Simulation summary

formula	symmetry	system	functional	shear modulus [GPa]	Young's modulus [GPa]
Ca2YTaO6	R3	-	r2SCAN meta-GGA	62	160
Ba2DySbO6	Fm-3m	-	DFT (PBE)	77	194
CaCu5-type YNi5	-	-	DFT (PBE)	73	188
VWNi6	P4/mmm	-	r2SCAN meta-GGA	112	291
NbRe	Fd-3m	-	r2SCAN meta-GGA	136	351
Eu2Ga3Ge	P-6m2	-	r2SCAN meta-GGA	42	100
BaRu2Ge2	I4/mmm	non-spin-polarized	r2SCAN meta-GGA	50	119
Ti4VW4	I4/mmm	-	r2SCAN meta-GGA	43	121
CsAuTe	Pmma	-	r2SCAN+rVV10	7.4	19.4
Lu4HfTl3	I4/mcm	-	r2SCAN meta-GGA	37	94
MnIrAs	P-62m	-	r2SCAN+rVV10	53.9	147
ThNi2Si2	I4/mmm	-	r2SCAN meta-GGA	82	210
sodium tantalate (NaTaO3)	R-3	-	r2SCAN meta-GGA	44.9	116
KPd2SiTe4	I-42m	-	r2SCAN meta-GGA	13	34
Al7CrO10(OH)4	P21	-	r2SCAN+U	150	363
KU4O9(OH)3	R3	-	r2SCAN+U	45.6	103